aqueous [Zr(C2O4)(H2O)6]²⁺, dodecahedral, singlet, ligand bound by 2 carboxyl O; ligand, in any protonation state: oxalate / ωB97M-V/SMD//B3LYP-D4 with no outer waters / WBI_min(Zr–O_carboxyl) 0.55 / highest WBI among the bonds from Zr to the ligand's carboxyl O atoms 0.59 / smallest Zr–O(water) Wiberg bond index (WBI) 0.35 / Zr–H₂O Wiberg bond order (highest value) 0.42